{"compound": "Cs3SnPSe7", "space_group": "P-1, no. 2", "method": "HSE", "computed band gap [eV]": 2.43, "expt.": "band gap 2.09 eV (triclinic)"}
{"compound": "Ti5Rh3", "space_group": "P4/mmm", "method": "r²SCAN", "states at the Fermi level per eV per atom of its element (Ti 3d)": 0.62, "states at the Fermi level per eV per atom of its element (Rh 4d)": 0.54}
{"compound": "Ta2AlC", "space_group": "R3m, no. 160", "method": "r²SCAN", "absorption of a small sphere in water (400 to 700 nm) [μm²/μm³]": 13, "absorption of a small sphere in water (700 to 1350 nm) [μm²/μm³]": 5.9}
{"compound": "Ca3RhO6", "space_group": "R-3", "method": "r2SCAN shifted to the HSE06 gap", "computed onset above band gap [eV]": 0.13, "onset of direct absorption at 10 per μm [eV]": 1.89, "direct absorption at 589 nm [per μm]": 24, "efficiency of an ideal solar cell 0.5 μm thick by direct absorption [%]": 25.8}
{"compound": "CuInAl4Se8", "space_group": "C2, no. 5", "method": "r²SCAN", "bulk modulus [GPa]": 42}
{"compound": "PbPuCl6", "space_group": "R-3, no. 148", "method": "r2SCAN+U", "nearest neighbours (Pu–Cl) [Å]": 2.61, "nearest neighbours (Pb–Cl) [Å]": 2.90}
{"compound": "Lu2Os2Si2C", "space_group": "C2/m", "method": "r²SCAN", "field gradient Vzz (C) [×10²¹ V/m²]": -4.07, "field gradient's asymmetry (C)": 0.30}
{"compound": "SrIn3Ga2", "space_group": "Immm, no. 71", "method": "r²SCAN", "states at the Fermi level [per eV per atom]": 0.35}